Formula & Space group & System & Theory & DOS within ~0.4 eV of E$_F$ [states/eV per atom] \\
\hline
IrCa$_2$O$_4$ & Cmce, no. 64 & - & r2SCAN meta-GGA & 0.476 \\
Mo$_4$WTa$_3$N$_4$ & P4mm, no. 99 & -0.75% biaxial strain in the (001) plane & r2SCAN meta-GGA & 0.290 \\